Simulation summary

Calculations on the transition state of the gas-phase protolysis Nb((CH3)3CN)(N(CH3)2)3 + (CH3)2NNH2 → Nb(CH3N(CH3)NH)((CH3)3CN)(N(CH3)2)2 + HN(CH3)2 (singlet path) with ωB97X-D3(BJ) yield a breaking Nb–N bond length of 2.30 Å, a Mayer bond index of the breaking Nb···N bond of 0.43, a breaking H–N bond length of 1.20 Å, a Mayer bond index of the breaking H···N bond of 0.59, a length of the developing niobium–nitrogen bond of 2.28 Å and a Mayer's bond order for the nascent niobium-nitrogen bond of 0.56.